Q: What does r²SCAN+rVV10 give for GeSbS (Pnna)?
A: The mean Bader charge (Ge) is 0.64 e, the mean Bader charge (Sb) is 0.12 e and the mean Bader charge (S) is -0.76 e.

Q: What does r²SCAN+rVV10 give for Ag2Ge3Br8 (C2/m)?
A: The distance to the next valence band is 0.41 eV.